Calculated properties

titanium diselenide, free-standing 2D crystal
functional: SCAN
work function: 5.39 eV